Q: What does DFT (PBEsol) give for the (100) surface of LaCoAl (P2_1/c, no. 14) (9.4 Å thick)?
A: The electronic DOS in a window of about ±0.2 eV centered on the Fermi energy is 0.862 states/eV per atom.

Task: estimate the DFT (r2SCAN) result for the (101) surface of Zr4TiZn (P4/mmm, no. 123) (6.0 Å thick).
Answer: electronic DOS in a window of about ±0.2 eV centered on the Fermi energy 1.202 states/eV per atom

Task: estimate the r2SCAN+SOC result for La2Pd2Sn (P4/mbm, no. 127).
Answer: electronic DOS in a window of about ±0.2 eV centered on the Fermi energy 0.599 states/eV per atom

Task: estimate the hybrid DFT (HSE06) result for the (100) surface of Ta4AlSi (I422, no. 97) (9.3 Å thick).
Answer: electronic DOS in a window of about ±0.2 eV centered on the Fermi energy 0.586 states/eV per atom